Within r2SCAN meta-GGA, a Ge vacancy near the interface of SiO2 on Si0.75Ge0.25(110) strained to Si (6.5 Å into the Si0.75Ge0.25 from interface 2, at a site bonded to 1 Ge + 3 Si) (remark: one site in one model; includes a wider rearrangement of the stack; the same calculation in HSE06 missed its lab check) is found to have a defect transition level (0/-1) above E_V of Si0.75Ge0.25 of 0.26 eV and a defect transition level (-1/-2) above E_V of Si0.75Ge0.25 of 0.55 eV.